{"formula": "amorphous InGaZnO4 of low density (4.75 g/cm³)", "case": "O atom (neighbours Ga at 1.87 Å (which has 3 O), Zn at 1.93 Å (4 O), In at 2.19 Å (5 O), In at 2.63 Å (4 O); 2.85 Å from the defect) at an O vacancy (charge +1; the missing O was bonded to 2 In and 1 Ga; nearest metals Ga at 1.8 Å, In at 2.1 Å, Zn at 3.3 Å, In at 3.5 Å and In at 3.7 Å)", "xc": "HSE06 on r2SCAN geometries", "remark": "a learned potential made the glass; this form is never the stable one in HSE06", "net s spin on the atom (in its PAW sphere) [electrons]": 0.011, "net p spin on the atom (in its PAW sphere) [electrons]": 0.087}